Within DFT-PBEsol, neutral interstitial copper (Cuᵢ) in K₃InCl₆ (#148) (30-atom supercell) is found to have a net spin magnetic moment per cell of 1 μ_B and a maximum atom-resolved spin moment of 0.227 μ_B.
Within DFT-r2SCAN, a neutral In vacancy (site 5 of 5) in In5P2As3 (Cm) (30-atom cell) (remark: doubtful: the moment doesn't fit the electron count, so bands are partly filled on this k-mesh) is found to have a net spin magnetic moment per cell of 0.750 μ_B and a maximum atom-resolved spin moment of 0.303 μ_B.
Antimony replacing selenium (Sb_{Se}) (site 2 of 7) in GeGa₄Se₇ (#7) (site fraction 1/28) was studied in DFT (LDA), where its net spin magnetic moment per cell equals 0.999 μ_B and its maximum atom-resolved spin moment equals 0.424 μ_B.
Within DFT (LDA), a neutral mercury monovacancy (V_{Hg}) in CdHgZn₂Se₄ (#1) (32-atom supercell) (remark: doubtful) is found to have a net spin magnetic moment per cell of 0.360 μ_B and a maximum atom-resolved spin moment of 0.096 μ_B.
Iridium replacing magnesium (Ir_{Mg}) in chalcopyrite magnesium silicon phosphide (site fraction 1/10) was studied in DFT-PBEsol (remark: doubtful: the moment doesn't fit the electron count, so bands are partly filled on this k-mesh), where its net spin magnetic moment per cell equals 0.524 μ_B and its maximum atom-resolved spin moment equals 0.168 μ_B.
Within r²SCAN+D3(BJ), selenium replacing oxygen (Se_{O}) in Ra₂YOsO₆ (#225) (site fraction 1/18) (remark: not the ground state; doubtful: the cell isn't fully relaxed) is found to have a net spin magnetic moment per cell of 9 μ_B and a maximum atom-resolved spin moment of 1.615 μ_B.
Within DFT-PBEsol, lutetium replacing zirconium (Lu_{Zr}) in baddeleyite (zirconium dioxide) (25% Lu doping) is found to have a net spin magnetic moment per cell of 0.984 μ_B and a maximum atom-resolved spin moment of 0.223 μ_B.
Bromine replacing ruthenium (Br_{Ru}) in Ba₂LaRuO₆ (#2) (site fraction 1/4) was studied in r²SCAN+rVV10 (remark: not the ground state), where its net spin magnetic moment per cell equals 9 μ_B and its maximum atom-resolved spin moment equals 1.817 μ_B.
Within DFT-PBEsol, gold replacing mercury (Au_{Hg}) in HgGa₂S₂Se₂ (#5) (site fraction 1/5) (remark: doubtful: the moment doesn't fit the electron count, so bands are partly filled on this k-mesh) is found to have a net spin magnetic moment per cell of 0.554 μ_B and a maximum atom-resolved spin moment of 0.118 μ_B.
Within DFT-PBEsol, Cu substituting for In in thortveitite-type In2Ge2O7 (C2/m) (1 in 6) is found to have a net spin magnetic moment per cell of 2 μ_B and a maximum atom-resolved spin moment of 0.932 μ_B.
Within DFT-PBEsol, neutral antisite tin on the selenium sublattice (Sn_{Se}) (next to 6 Pb) in Pb₂Cd₂SnSe₅ (#12) (30-atom supercell) (remark: doubtful: the moment doesn't fit the electron count, so bands are partly filled on this k-mesh) is found to have a net spin magnetic moment per cell of 0.715 μ_B and a maximum atom-resolved spin moment of 0.068 μ_B.
Within r²SCAN+D3(BJ), Re substituting for S (site 1 of 3) in V5S8 (C2/m) (1 in 16) (remark: doubtful: the run may have ended in a false, metastable or unconverged electronic or spin state) is found to have a net spin magnetic moment per cell of 17 μ_B and a maximum atom-resolved spin moment of 1.908 μ_B.